{"formula": "Si–N bond-breaking reaction between HF2⁻ and a cluster mimicking silicon nitride (Si(NH2)2F-NHSiH3) under aqueous conditions", "case": "1 further explicit water, etchant at 1 mol/L, associative path", "xc": "ωB97M-V/SMD//B3LYP-D4", "remark": "this method missed its lab check; with so few waters the separated reactants lie too high, so the etchant seems too reactive", "electronic energy of the reactant complex relative to the separated reactants [kJ/mol]": -29.7, "electronic energy of the first transition state relative to the separated reactants (Si-F forms and H transfer) [kJ/mol]": -18.3, "electronic energy of the first intermediate relative to the separated reactants (adduct) [kJ/mol]": -51.1, "electronic energy of the second transition state relative to the separated reactants (2 H transfers) [kJ/mol]": -39.2, "electronic energy of the second intermediate relative to the separated reactants (adduct) [kJ/mol]": -90.7, "electronic energy of the third transition state relative to the separated reactants (Si-F forms) [kJ/mol]": -39.6}
{"formula": "gaseous BH2Ph", "case": "name: phenylborane", "xc": "ωB97M-V//ωB97X-D3(BJ)", "C 2p share of the orbital emptied by vertical ionization [%]": 98, "root-mean-square radius of the orbital emptied by vertical ionization [Å]": 1.8}
{"formula": "Lu1 Rh1", "sg": "Pm-3m", "case": "geometry optimized at the r²SCAN level", "xc": "GGA-PBEsol", "product ρλ of resistivity and mean free path (constant mean free path) [×10⁻¹⁶ Ω m²]": 14.7}
{"formula": "Ca (single atom) / free-standing pristine 1L 1T-PtSe2", "case": "relaxed adsorption geometry", "xc": "r²SCAN+rVV10", "Bader charge of Ca [e]": 1.46, "Hirshfeld moment of Ca [μB]": 0.00, "net spin moment [μB]": 0, "shortest Ca-Se distance [Å]": 2.72, "shortest Ca-Pt distance [Å]": 2.83}